Calculated properties

Crystal	Space group	Case	Method	Remark	Highest optical phonon frequency at Γ [1/cm]
NBrCl	#2	+2.4% biaxial (100) strain at constant perpendicular cell length	rVV10	without LO-TO splitting	2304